According to PET-OMat-S (machine-learned potential), TiNbCo4Al2 (P-4m2) has an elastic stiffness coefficient c44 of 73.69 GPa.
At the rev-vdW-DF2 level, HfZr2TiO8 (C222) (strained +4.5% in shear between [010] and [100]) shows a calculated lowest direct bandgap of 2.905 eV.